Simulation summary

r2SCAN meta-GGA run on Lu2GeO5 [Pnma] finished: phonon free energy Fph(50 K) = 66 meV/atom, phonon free energy Fph(100 K) = 65 meV/atom, phonon free energy Fph(200 K) = 55 meV/atom, phonon free energy Fph(298 K) = 38 meV/atom, phonon free energy Fph(600 K) = -49 meV/atom, phonon free energy Fph(1000 K) = -221 meV/atom
r²SCAN+SOC run on Ca2LaO6Sb [P2_1/c], free carriers (electrons) finished: Seebeck coefficient α for a doping density of 1e+18/cm³ at 300 K = -480 μV K⁻¹, Seebeck coefficient α for a doping density of 1e+19/cm³ at 300 K = -286 μV K⁻¹, Seebeck coefficient α for a doping density of 1e+20/cm³ at 300 K = -117 μV K⁻¹, Seebeck coefficient α for a doping density of 1e+21/cm³ at 300 K = -70 μV K⁻¹